We ran DFT (LDA) on Cd₂Cs₂KMg₂RbSb₄ (space group #42) and found that its energy of mixing ΔE_mix (reference states: CsRbMgCdSb₂ and CsKMgCdSb₂, both in space group Pmm2) is -0.108 meV/atom.